DFT results

[DFT (PBE)] Sc3AlN4 (space group R-3m): volume per atom = 11 Å^3/atom
[PW91] MgZn3O4 (space group Cm), +3% uniaxial strain along [001], other dimensions held: total energy per atom referenced to zero strain = 5.924 meV/atom, axial stress under uniaxial loading (tensile positive) = 5.380 GPa
[DFT (PBE)] TiN (space group Fm-3m, cubic), fixed TiC cell: elastic stiffness coefficient c44 = 152.2 GPa, νH = 0.205, speed of sound (longitudinal, polycrystalline) = 9.150 km/s, transverse sound velocity vt of the polycrystalline aggregate = 5.571 km/s, elastic-constant Debye temperature TD = 845.5 K; vs experimental value: unstrained TiN (Fm-3m): longitudinal speed of sound 9.4 km/s (Brillouin scattering), transverse speed of sound 5.72 km/s (Brillouin scattering); unstrained TiN (cubic, Fm-3m): C44 163 GPa, Poisson's ratio 0.19; unstrained TiN (rock-salt (B1), Fm-3m): Debye temperature 636 K
[DFT (PBEsol)] In2GaAlN4 (space group P3m1), -0.8% biaxial strain in the (0001) plane: lattice parameter along the a axis = 3.305 angstrom, lattice parameter c = 22.00 angstrom, density = 6.103 g/cm³, mean nearest-neighbour distance = 1.976 angstrom, minimum first-shell distance around Ga = 1.919 angstrom, maximum first-shell bond length around gallium = 2.005 angstrom
[DFT-LDA] ordered In0.5Ga0.5Se, nanosheet (remark: doubtful): CBM depth below vacuum = 4.3 eV
[DFT (PBE)] TaAl12 (space group Im-3, cubic): N(E) within ~0.4 eV of EF = 0.464 states/eV per atom
[MACE-MPA-0+D3(BJ) (machine-learned potential)] Cs2HgF4 (space group I4/mmm, tetragonal), (001) in-plane biaxial strain of +3%, no out-of-plane cell relaxation: total energy per atom referenced to zero strain = 8.933 meV/atom, average in-plane stress (σxx + σyy)/2 (tensile > 0) = 1.956 GPa
[TPSS] Ag3Co3Sn2 (space group R3m), spins ferromagnetic (remark: doubtful: it includes the strain energy of another functional's geometry): E_form = 0.2 eV/atom